Calculated properties

| formula | space group | system | method | remark | result |
|---|---|---|---|---|---|
| yttrium aluminum garnet (Y3Al5O12) | - | Ga_Y | r2SCAN | - | unpaired electron number in the q = +1 state 1; unpaired electron number in the q = 0 state 0.0; unpaired electron number in the q = -2 state 0.0 |
| GaAl7N8 | Cm | Zn_Al, an ordered alloy, on the 2a site with 4 N neighbours at a mean 1.90 Å | r2SCAN | - | unpaired electron number in the q = 0 state 1; unpaired electron number in the q = -1 state 0.0 |
| cubic Sc2O3 | Ia-3 | Cu_i | r2SCAN | the spin is unsure; a lower state may be missing; the guest may have taken a host atom's site | unpaired electron number in the q = -1 state 0.0 |
| trigonal YOF | - | Ti_Y | r2SCAN | the spin is unsure | unpaired electron number in the q = +1 state 0.0; unpaired electron number in the q = 0 state 1; unpaired electron number in the q = -1 state 2; μ_Ti in the PAW sphere at defect charge state q = 0 0.91 μB; μ_Ti in the PAW sphere at defect charge state q = -1 1.68 μB |